Simulation summary

Calculations on an O atom (bonded to 1 In and 2 Ga; 3.61 Å from the defect) at interstitial H (charge -1; as H on metal; nearest metals In at 1.9 Å, In at 2.0 Å, Ga at 3.2 Å, Ga at 3.2 Å and In at 3.5 Å) in amorphous indium-gallium oxide (1:2 In:Ga) with LAK on r2SCAN geometries (remark: such values missed their lab check; a learned potential made the glass; usually not the lowest form at this charge; includes a lasting rearrangement of the glass) yield an oxygen-17 quadrupolar coupling C_Q of 5.02 MHz.
Calculations on a Zn atom (bonded to 3 O; to 4 O without the defect; 1.70 Å from the defect) at an O vacancy with one H 2.3 Å away (charge -1; as H on metal; the missing O was bonded to 1 Ga and 3 Zn; the metals nearest to the vacant site are Ga at 1.5 Å, Zn at 1.7 Å, Zn at 1.7 Å, Zn at 2.6 Å and In at 3.4 Å) in amorphous 1:3:6 indium-gallium-zinc oxide with HSE06 on r2SCAN geometries (remark: such values missed their lab check; a learned potential made the glass; metals trap two of the electrons, and in HSE06 such forms are almost never as stable as charge +1) yield a ⁶⁷Zn quadrupolar coupling constant C_Q of 13.2 MHz.
With LAK ΔSCF on r2SCAN geometries, we obtain for an O atom (neighbours Ga at 1.97 Å (which has 6 O), In at 2.10 Å (5 O), In at 2.19 Å (6 O), In at 2.29 Å (6 O)) in amorphous indium-gallium oxide (3:1 In:Ga) (defect-free, melt-quenched sample 7) (remark: not checked against measurements; a learned potential made the glass) an E_B(O 1s) − ⟨E_B(O 1s, defect-free film)⟩ of 0.21 eV.
With optB88-vdW on rev-vdW-DF2 geometries, we obtain for an ordered monolayer of the amine C6H7N (R-NH2 → RNH2*, R = phenyl) on clean Rh(111) (coverage 4.6 molecules nm⁻², 2 per surface cell) (remark: this kind of calculation missed its lab check; such changes were mostly too negative; noisy by about 0.05 eV; not every molecule is bonded to the surface) a change in work function after coating (Δφ) of -1.86 eV.
With rev-vdW-DF2, we obtain for the band of the symmetric C-H stretch of CH3 bonded to Si (one mode per cell) at the reacting site after the step SiH3CH3(g) → SiH3* + CH3* (at the two atoms of one dimer (bare Si and bare Si)) on Si(001)-2×1 with all other surface sites capped by H (supercell cross-section 2.4 nm²) (remark: the product may have lower forms) an average length of the bonds undergoing the stretching vibration of 1.102 Å.
With CCSD(T)//ωB97X-D3(BJ), we obtain for the gas-phase ion-pair formation e⁻ + SiMe3(iBu) → SiMe3⁻ + iBu⁺ (rearranged) + e⁻ (remark: not checked against measurements) a thermodynamic energy threshold E_thr at 0 K of 9.48 eV.
With r2SCAN, we obtain for the Zn interstitial in cubic CaF2 (in the lowest-energy configuration along its migration path) (remark: a rival form or path lies close; not checked against measurements) an isotropic elastic dipole in charge state +2 with the Fermi level at the VBM (positive for lattice expansion) of 8.9 eV.
Calculations on an In atom (bonded to 6 O; 3.83 Å from the defect) at an O vacancy (charge 0; the missing O was bonded to 3 In; nearest metals In at 1.5 Å, In at 1.9 Å, In at 2.7 Å, In at 2.8 Å and Zn at 2.9 Å) in amorphous indium-zinc oxide (5:1 In:Zn) with r2SCAN (remark: such values missed their lab check, which had only other elements; a learned potential made the glass; the sign means little, as η is near 1) yield a ¹¹⁵In C_Q of 175 MHz and an electric field gradient asymmetry parameter of 0.96.
Calculations on the etch step (*Ge)(*Si)GeF2 + H(g) → (*Si)GeHF2 + *Ge• (H• breaking the Ge-Ge back bond; once the site has reacted with 1 F2) on (100) surface of Si0.5Ge0.5 in the 2×1 reconstruction with one F at each end of every dimer (at a site with one Ge that starts bonded to F at 1.72, F at 1.78, Si at 2.40 and Ge at 2.43 Å, whose 2.43 Å bond breaks, 1.22 nm² cell) with HSE06-D3(BJ)//r2SCAN+rVV10 (remark: not checked against measurements; one random arrangement of the alloy) yield an energy change on forming the product from the separated reactants of -0.97 eV and a reaction energy ΔE at the best site identified (product minus isolated reactants) of -1.20 eV.
With HSE06, we obtain for the H interstitial paired with a N-for-As substitution in GaAs (μ_tot(q = 0) = 1 μB, μ_tot(q = -1) = 0 μB, q = 0 in a metastable atomic configuration) (remark: from an extrapolated curve; such values missed their lab check) a Franck–Condon relaxation energy in charge state 0 after a vertical transition from charge state -1 of 0.83 eV.
With binary-encounter-Bethe (BEB) theory on Hartree-Fock orbitals with an ωB97M-V threshold, we obtain for gaseous AlHI2 (name: hydridodiiodoaluminium) (remark: this method missed its lab check) a peak electron-impact TICS of 13.7 Å².
Calculations on the HCOOH* → COOH* + H* step on an Ir(111) slab with 2.5 Me-amd per nm² already adsorbed (1.61 nm² cell, Me-amd: N,N'-dimethylacetamidinate) with RPBE//rev-vdW-DF2 (remark: any barrier to entering the layer is left out) yield a saddle-point energy with respect to the gaseous reactant of 0.63 eV.
With r2SCAN, we obtain for AlSb in F-43m (in tension along [110], other stresses relaxed) an Al-Sb bond length (most elongated bond of this type) under a tensile strain of 12.5% of 2.801 Å, an Al-Sb bond length (most elongated bond of this type) under a tensile strain of 15% of 2.831 Å, an Al-Sb bond length (most elongated bond of this type) under a tensile strain of 17.5% of 2.861 Å, an Al-Sb bond length (most elongated bond of this type) under a tensile strain of 20% of 2.892 Å, an Al-Sb bond length (most elongated bond of this type) under a tensile strain of 22.5% of 2.918 Å and an Al-Sb bond length (most elongated bond of this type) under a tensile strain of 25% of 2.941 Å.
With r2SCAN, we obtain for the H interstitial paired with the H interstitial in rhombohedral perovskite LaAlO3 (net charge 0 e) an O Bader charge (mean of 4 atoms, 4.2 Å from defect centre) of -1.55 e.
Calculations on a Zn-for-In substitution paired with a N-for-O substitution in bixbyite In2O3 in Ia-3, #206 (charge +1, spin 1/2, on the In site with 6 O at a mean 2.19 Å, about C1 symmetry, nucleus: Zn with 5 O at 2.02 to 2.15 Å, part of the defect, 2.34 Å from the atom with the most spin) with HSE06 (remark: the isotropic part lacks core polarization) yield an isotropic part of the zinc-67 hyperfine coupling of -23.8 MHz and a ⁶⁷Zn anisotropic hyperfine constant b (A∥ = a + 2b) of -1.91 MHz.
Calculations on an O atom (bonded to 2 In and 1 Ga; to 2 In, 1 Ga and 1 Zn without the defect; 1.50 Å from the defect) at interstitial H (charge +1; as a hydroxyl; nearest metals Zn at 2.3 Å, Zn at 2.4 Å, Zn at 2.5 Å, Ga at 2.6 Å and In at 2.9 Å) in amorphous InGaZnO4 (cooled at 3 K/ps) with r2SCAN (remark: not checked against measurements; a learned potential made the glass; includes a lasting rearrangement of the glass; without the cell's charged background, about 0.2 eV higher per unit of positive charge; with the core hole its sign may differ) yield an initial-state O 1s binding energy relative to the average for oxygen in the defect-free film of -0.04 eV and an initial-state O 1s core-level binding energy shift relative to the same atom in the defect-free structure of 0.00 eV.